Computed values

PBE+D3 run on SrPbGeO4 (P2_12_12_1), substitutional N on the O site (N_O) (site 1 of 4), 1 in 16 finished: substitutional energy = 4.55 eV
SevenNet-l3i5 (machine-learned potential) run on ordered PdGe0.5Si0.5 (Pmn2_1), (100)-oriented surface, 7.0 Å film finished: surface formation energy = 0.94 J/m2
PBE run on ordered Mg0.5Zn0.5O (P4/mmm) finished: volume = 9.9 Å³ per atom
PBEsol run on RhCo3 (P-6m2) finished: calculated band gap = 0.00 eV
WC run on MnCo (P-6m2), (11-20) surface, 6.1 Å film (remark: doubtful) finished: total magnetic moment per atom = 0.79 Bohr magnetons per atom
PBEsol run on ordered NaMnAs0.5Sb0.5 (P4mm), substitutional P on the As site (P_As), 1 in 4 finished: total magnetic moment per cell = 0.000 μ_B, maximum site-projected spin moment = 3.430 μ_B
PBE0 run on HfSnSSe3 (P3m1), substitutional Br on the Se site (Br_Se) (site 2 of 3), 16.7% Br (remark: doubtful) finished: total magnetic moment per cell = 0.500 μ_B, maximum site-projected spin moment = 0.197 μ_B
PBEsol run on ordered Mg0.8Zn0.2O (I4/m), (110)-oriented surface, 18.9 Å film finished: mean NN distance = 2.056 angstrom, film thickness (nucleus to nucleus) = 18.09 angstrom, minimum atomic pair distance r_min = 1.941 angstrom
PBEsol run on Mn2NiAuSb2 (R3m), (11-20) surface, 4.3 Å film finished: calculated band gap = 0.00 eV
PBEsol run on Hf4Nb2CN5 (P-3m1) finished: lattice constant a = 3.081 angstrom, lattice parameter c = 16.29 angstrom
MACE-MPA-0 (machine-learned potential) run on ordered Zr0.25Hf0.5Ti0.25O2 (C222) finished: formation energy from the elements = -3.53 eV/atom
PBE+rVV10L run on PbSeO3 (P21/m), sheet, 3 layers (remark: doubtful) finished: hole effective mass mh* harmonically averaged over directions = 2.557 m_0
r2SCAN run on Cu3TaSeS3 (R3m) finished: hole effective mass mh* harmonically averaged over directions = 0.727 m_0
RPBE run on HfZr3 (P-6m2), (11-20) surface, 9.5 Å film (remark: doubtful: it includes the strain energy of another functional's geometry) finished: surface formation energy = 1.54 J/m2
GFN1-xTB (tight binding) run on ordered NbW0.5Mo0.5Se4 (Pmm2), neutral W self-interstitial (W_i), 24-atom cell finished: average DOS within approximately ±0.4 eV of the Fermi level = 0.614 states/eV per atom
PBE run on potassium aluminium tetrafluoride (I-4m2) (remark: doubtful) finished: lattice parameter c = 3.727 angstrom
PBE run on B2 RuTi (Pm-3m), (110)-oriented surface, 10.9 Å film finished: surface formation energy = 2.55 J/m2
HSE06@PBE run on cinnabar-type cadmium(II) telluride, (10-10)-oriented surface, 17.0 Å film finished: conduction band minimum below the vacuum level = 3.76 eV [measured: CdTe (cubic, F-43m): electron affinity = 4.28 eV]
PET-MAD-S 1.6 (machine-learned potential) run on ordered Sc0.6Al0.2In0.2N (Cm) finished: volume = 11.0 Å³ per atom
WC run on WC-type molybdenum monocarbide, substitutional Mn on the Mo site (Mn_Mo), 25% Mn finished: average DOS within approximately ±0.4 eV of the Fermi level = 0.309 states/eV per atom
SevenNet-0 (machine-learned potential) run on B2 FeRh (Pm-3m) finished: formation energy from the elements = -0.11 eV/atom
r²SCAN+SOC run on C15 TaV2, neutral missing vanadium atom (Va_V), 24-atom cell (remark: doubtful) finished: average DOS within approximately ±0.4 eV of the Fermi level = 0.974 states/eV per atom
PBEsol run on galaxite (manganese(II) aluminate), neutral missing Mn atom (V_Mn), 28-atom cell, from the pure elements finished: energy of formation = 3.55 eV
PBE0@PBE run on ordered MgSn0.25Ge0.25Si0.5N2 (P1) finished: calculated largest eigenvalue gap in the neighborhood of the Fermi level = 4.840 eV, calculated energy of the lowest unoccupied state relative to the highest occupied state = 4.840 eV